DFT results

sp²-bonded a-BN, one HF molecule, at the bottleneck of one simulation cell, within a ring of 9 B and 9 N, centered 2.15 Å from the nearest atom of the unperturbed glass, shortest contact H···N 1.45 Å / r²SCAN on r²SCAN+rVV10 geometries (remark: not checked against measurements; the glass is a bond-switching model; for the intact gas, which may also react with the glass) / activation energy of permeability (peak of the lowest-barrier path across the glass, gas-phase reference): 0.24 eV / diffusion barrier (highest point on the lowest-barrier path through the glass, relative to the lowest-energy site): 0.70 eV
organosilica glass (SiCOH) with Si:CH3 = 3:2 (model composition Si27C18O45H54), one Xe atom, one amorphous cell, at the diffusion path's bottleneck, nearest atom 1.8 Å from its center in the gas-free matrix, minimum penetrant–matrix distance Xe–H 2.89 Å / r²SCAN+rVV10 (remark: not checked against measurements; the glass is a bond-switching model; the top is approximate, as no saddle converged) / activation energy of permeability (peak of the lowest-barrier path across the glass, gas-phase reference): 0.41 eV / diffusion barrier (highest point on the lowest-barrier path through the glass, relative to the lowest-energy site): 0.67 eV / ZPE-corrected minus uncorrected permeation barrier: 0.01 eV
fluorinated silica glass (SiOF) at 7 at.% F (simulated as Si36F8O68), one H2O molecule, at the diffusion-path bottleneck for a single cell, surrounding ring of 8 Si and 8 O, nearest atom of the undisturbed glass 1.72 Å from the centre, closest gas–glass pair H–F at 1.91 Å / rev-vdW-DF2 on r²SCAN+rVV10 geometries (remark: not checked against measurements; the glass is a bond-switching model) / activation energy of permeability (peak of the lowest-barrier path across the glass, gas-phase reference): 0.23 eV / diffusion barrier (highest point on the lowest-barrier path through the glass, relative to the lowest-energy site): 0.67 eV
borophosphosilicate glass with three B and two P to 14 Si (modelled as Si28B6P4O75), one NO molecule, at one cell's bottleneck, in a ring of 5 Si, 1 B, 1 P and 7 O atoms, centred 1.95 Å from the nearest atom of the undisturbed glass, closest contact N to O 2.36 Å / r²SCAN on r²SCAN+rVV10 geometries (remark: not checked against measurements; the glass is a bond-switching model; the search can miss sites where the gas takes an electron or reacts) / activation energy of permeability (peak of the lowest-barrier path across the glass, gas-phase reference): 0.74 eV / diffusion barrier (highest point on the lowest-barrier path through the glass, relative to the lowest-energy site): 0.84 eV
amorphous phase of SiO2, one NH3 molecule, at the bottleneck of one simulation cell, within a ring of 12 Si and 12 O, centered 2.2 Å from the nearest atom of the unperturbed glass, shortest contact H···O 2.10 Å / r²SCAN+rVV10 (remark: not checked against measurements; a learned potential made the glass; a lower path may be missing) / activation energy of permeability (peak of the lowest-barrier path across the glass, gas-phase reference): 0.43 eV / diffusion barrier (highest point on the lowest-barrier path through the glass, relative to the lowest-energy site): 1.18 eV / ZPE-corrected minus uncorrected permeation barrier: 0.11 eV
hydrogen-free a-SiOC containing 9 at.% carbon (Si42C10O64 cell), one CO2 molecule, at the bottleneck of one simulation cell, within a ring of 7 Si and 7 O, centered 2.27 Å from the nearest atom of the unperturbed glass, shortest contact C···O 2.43 Å / PBE0-D3(BJ) on r²SCAN+rVV10 geometries (remark: not checked against measurements; the glass is a bond-switching model; for the intact gas, which may also react with the glass) / activation energy of permeability (peak of the lowest-barrier path across the glass, gas-phase reference): 0.79 eV / diffusion barrier (highest point on the lowest-barrier path through the glass, relative to the lowest-energy site): 1.28 eV
phosphosilicate glass with one P to eight Si (modelled as Si32P4O74), one NO molecule, at one cell's bottleneck, in a ring of 7 Si, 2 P and 9 O atoms, centred 1.5 Å from the nearest atom of the undisturbed glass, closest contact N to O 2.16 Å / r²SCAN on r²SCAN+rVV10 geometries (remark: not checked against measurements; the glass is a bond-switching model; the search can miss sites where the gas takes an electron or reacts) / activation energy of permeability (peak of the lowest-barrier path across the glass, gas-phase reference): 1.05 eV / diffusion barrier (highest point on the lowest-barrier path through the glass, relative to the lowest-energy site): 1.14 eV
amorphous Si3N4, one He atom, at one cell's bottleneck, in a ring of 4 Si and 4 N atoms, centred 1.62 Å from the nearest atom of the undisturbed glass, closest contact He to Si 1.78 Å / rev-vdW-DF2 on r²SCAN+rVV10 geometries (remark: not checked against measurements; a learned potential made the glass) / activation energy of permeability (peak of the lowest-barrier path across the glass, gas-phase reference): 2.39 eV / diffusion barrier (highest point on the lowest-barrier path through the glass, relative to the lowest-energy site): 2.07 eV
amorphous SiCN:H dielectric whose H atomic fraction is 21% (represented by Si46N32C26H28), one Xe atom, one amorphous cell, at the diffusion path's bottleneck, nearest atom 2.21 Å from its center in the gas-free matrix, minimum penetrant–matrix distance Xe–H 2.54 Å / r²SCAN on r²SCAN+rVV10 geometries (remark: not checked against measurements; the glass is a bond-switching model; bonds of the glass change; the gas only turns or shifts at the saddle) / activation energy of permeability (peak of the lowest-barrier path across the glass, gas-phase reference): 4.90 eV
a-Si:H with 10 at.% H (H12Si108 model), one CH4 molecule, one amorphous cell, at the diffusion path's bottleneck, nearest atom 1 Å from its center in the gas-free matrix, minimum penetrant–matrix distance H–Si 2.10 Å / r²SCAN on r²SCAN+rVV10 geometries (remark: not checked against measurements; a learned potential made the glass; bonds of the glass change; what the saddle joins is unconfirmed; the barrier is only a lower bound for its path; one of the path's saddles is unconfirmed, so the barrier may be too low; a lower path may be missing) / activation energy of permeability (peak of the lowest-barrier path across the glass, gas-phase reference): 5.15 eV / diffusion barrier (highest point on the lowest-barrier path through the glass, relative to the lowest-energy site): 5.17 eV
hydrogenated amorphous silicon nitride (a-SiN:H, 20 at.% H, Si44N62H26 supercell), one CH4 molecule, at the limiting constriction of one model cell, a ring with 6 Si and 6 N, centered 1.58 Å from the closest atom of the gas-free glass, tightest contact H–H at 1.75 Å / r²SCAN+rVV10 (remark: not checked against measurements; the glass is a bond-switching model) / activation energy of permeability (peak of the lowest-barrier path across the glass, gas-phase reference): 4.27 eV / diffusion barrier (highest point on the lowest-barrier path through the glass, relative to the lowest-energy site): 3.79 eV / ZPE-corrected minus uncorrected permeation barrier: 0.18 eV
carbon-doped oxide (SiCOH) with one CH3 for every three Si (amorphous Si30C10O55H30 model), one CH4 molecule, diffusion bottleneck in a single cell, its center 1.53 Å from the closest atom of the guest-free glass, closest contact d(H···H) = 2.12 Å / r²SCAN on r²SCAN+rVV10 geometries (remark: not checked against measurements; the glass is a bond-switching model; a lower path may be missing) / activation energy of permeability (peak of the lowest-barrier path across the glass, gas-phase reference): 0.92 eV / diffusion barrier (highest point on the lowest-barrier path through the glass, relative to the lowest-energy site): 0.99 eV
a-SiOCN (11 at.% H, Si40O40N18C10H14 supercell), one Xe atom, at the bottleneck window of one cell, a ring made up of 9 Si, 6 N and 3 O, centered 1.75 Å from the nearest atom of the guest-free glass, shortest contact r(Xe···H) = 2.48 Å / r²SCAN+rVV10 (remark: not checked against measurements; the glass is a bond-switching model) / activation energy of permeability (peak of the lowest-barrier path across the glass, gas-phase reference): 2.40 eV / diffusion barrier (highest point on the lowest-barrier path through the glass, relative to the lowest-energy site): 2.76 eV / ZPE-corrected minus uncorrected permeation barrier: 0.02 eV
amorphous phase of Si4O5N2, one HF molecule, passing through a ring of 6 Si, 1 N and 5 O at one periodic cell's bottleneck, centred 2.11 Å from the nearest atom of the undisturbed structure, closest contact 1.55 Å between H of the gas and O of the glass / PBE0-D3(BJ) on r²SCAN+rVV10 geometries (remark: not checked against measurements; a learned potential made the glass; for the intact gas, which may also react with the glass) / activation energy of permeability (peak of the lowest-barrier path across the glass, gas-phase reference): 0.61 eV / diffusion barrier (highest point on the lowest-barrier path through the glass, relative to the lowest-energy site): 1.11 eV
a-SiBCN (8 at.% H, Si28B24N54C8H10 supercell), one Kr atom, at the diffusion bottleneck of one supercell, ring containing 5 Si, 4 B, 1 C and 8 N, centred 1.68 Å from the nearest atom of the undistorted network, closest approach Kr···H 1.94 Å / r²SCAN on r²SCAN+rVV10 geometries (remark: not checked against measurements; the glass is a bond-switching model) / activation energy of permeability (peak of the lowest-barrier path across the glass, gas-phase reference): 1.41 eV / diffusion barrier (highest point on the lowest-barrier path through the glass, relative to the lowest-energy site): 1.40 eV
carbon-doped oxide (SiCOH) with one CH3 per Si (amorphous Si22C22O33H66 model), one Xe atom, one amorphous cell, at the diffusion path's bottleneck, nearest atom 1.92 Å from its center in the gas-free matrix, minimum penetrant–matrix distance Xe–H 2.77 Å / r²SCAN+rVV10 (remark: not checked against measurements; the glass is a bond-switching model) / activation energy of permeability (peak of the lowest-barrier path across the glass, gas-phase reference): 0.96 eV / diffusion barrier (highest point on the lowest-barrier path through the glass, relative to the lowest-energy site): 1.10 eV / ZPE-corrected minus uncorrected permeation barrier: 0.01 eV